Simulation summary

formula, symmetry, system, functional, remark, result
monoclinic HfO2, "P21/c, #14", "(Sr_{Hf}–Ti_{Hf}) defect complex, charge -1, spin 1/2, about C1 symmetry, nucleus: Hf with 7 O at 2.04 to 2.21 Å, 2.16 Å from the atom with the most spin", r²SCAN on HSE06 geometries, this charge is never the stable one, net spin on the atom (in its Voronoi cell) -0.006 electrons
alpha-quartz SiO2, "P3221, #154", "(Ge_{Si}–V_{O}) defect complex, μ_tot(q = 0) = 0 μB, μ_tot(q = -1) = 1 μB", HISS, "the same atoms are lower as another defect; such barriers missed their lab check, and real ones can be far lower", classical capture barrier from the configuration-coordinate curves (electron capture at charge 0) 0.15 eV
amorphous indium gallium zinc oxide with an atomic ratio of In:Ga:Zn = 2:1:3, -, "O atom (bonded to 2 In and 2 Zn; 2.60 Å from the defect) at interstitial H (charge +1; as a hydroxyl; nearest metals Zn at 2.4 Å, Zn at 2.4 Å, In at 2.5 Å, In at 2.6 Å and In at 2.7 Å)", r²SCAN, "not checked against measurements; a learned potential made the glass; without the cell's charged background, about 0.2 eV higher per unit of positive charge; with the core hole its sign may differ", initial-state O 1s binding-energy shift (relative to its element's mean in the defect-free film) 0.05 eV; initial-state O 1s binding-energy shift (relative to the same atom without the defect) 0.03 eV
Cu3Al, Pmmn, "free-standing 0.45 nm thick (001) film, with the a axis shorter than b, 4 atomic layers, both faces Al/Cu-terminated and cut 0.77 Å above the next Cu layer", PBEsol on rescaled r²SCAN geometries, this method missed its lab check on elements' work functions, work function 4.68 eV
bond scission in SiH3Br* yielding SiH3* + Br* on Si-terminated HfSi(210) (axes chosen so that b < c < a), -, -, rev-vdW-DF2, this method missed its lab check; it probably has a faster way to split, activation barrier from the adsorbed reactant 0.45 eV; energy of the transition state relative to the gas-phase reactant -1.32 eV
wurtzite AlN, -, "(Ge_{Al}–Si_{Al}) defect complex, charge +1, spin 1/2, about Cs symmetry, nucleus: Al with 4 N at 1.88 to 1.90 Å, 3.13 Å from the atom with the most spin, mean of 2 alike", r²SCAN on HSE06 geometries, this charge is never the stable one; the isotropic part lacks core polarization, isotropic ²⁷Al hyperfine coupling a -10.1 MHz; axial ²⁷Al hyperfine coupling b (A∥ = a + 2b) 0.26 MHz
the reaction HCHO* → HCO* + H* on Ir(111) precovered with 3.1 acac per nm², -, "1.61 nm² cell, acac: acetylacetonate", rev-vdW-DF2, "this method missed its lab check on clean surfaces' barriers; the layer has a lower arrangement that the search missed; the layer rearranges into a higher form than its reference, and a lower one may exist; the search may have missed a lower arrangement of the layer; any barrier to entering the layer is left out; the saddle is mainly another motion than the bond's breaking", energy of the transition state relative to the gas-phase reactant -0.70 eV
HfZrO4, Pc, "Al on Zr's site next to La on Zr's site, polar orthorhombic phase, Hf and Zr in alternate (001) planes, charge -1, spin 1/2, about C1 symmetry, nucleus: Hf with 7 O at 2.05 to 2.30 Å, 2.14 Å from the atom with the most spin", r²SCAN on HSE06 geometries, this charge is never the stable one, net spin on the atom (in its Voronoi cell) 0.004 electrons
wurtzite ZnO, "P63mc, #186", "(N_{O}–Li_{i}) defect complex, charge 0, Cs symmetry, local vibrational mode: the 2nd highest of 6", RPBE at r²SCAN's lattice, "its lab check passed, but had no case like this", harmonic wavenumber 622 cm-1
the reaction Sc(acac)3* → Sc(CH3C(O)CHC(CH2)O)(acac)2* + H* on Al/Sc-terminated Al3Sc(111) precovered with 3.4 C2H5 per nm², -, "2.03 nm² cell, acac: acetylacetonate", harmonic transition-state theory on RPBE//rev-vdW-DF2, "the layer rearranges into a higher form than its reference, and a lower one may exist; may be too fast, as any rise to the separated fragments isn't counted; the reactant is unbound in this method, so this means little", log10 of the forward rate constant in s⁻¹ (200 °C) 8.1; log10 of the forward rate constant in s⁻¹ (300 °C) 9.1; log10 of the forward rate constant in s⁻¹ (400 °C) 9.9
"Si(100)-p(2×2) (clean, buckled dimers)", -, "C atom (in C12H29N3Ta; bonded to 2 H, N and C; one of 4 alike) of reacted Ta(NtBu)(NEt2)3 (split into C12H29N3Ta (on Si) and C4H10N (on Si)), at a coverage of 0.42/nm²", r²SCAN ΔSCF on r²SCAN+rVV10 geometries, not checked against measurements; other products may be lower, "core-level C 1s binding-energy shift (relative to C bonded to 2 H, N and C in gaseous Ta(NtBu)(NEt2)3, a mean over 6 such atoms) 0.60 eV; initial-state part of the C 1s shift (relative to C bonded to 2 H, N and C in gaseous Ta(NtBu)(NEt2)3, a mean over 6 such atoms) 1.80 eV; final-state (screening) part of the C 1s shift (relative to C bonded to 2 H, N and C in gaseous Ta(NtBu)(NEt2)3, a mean over 6 such atoms) -1.20 eV"
a-InZnO (In:Zn = 2:1), -, "Zn atom (bonded to 4 O; 3.73 Å from the defect) at interstitial H (charge +1; as a hydroxyl; nearest metals Zn at 2.4 Å, In at 2.5 Å, Zn at 2.5 Å, In at 2.9 Å and Zn at 3.1 Å)", HSE06 on r²SCAN geometries, such values missed their lab check; a learned potential made the glass, quadrupole coupling C_Q of ⁶⁷Zn 17.3 MHz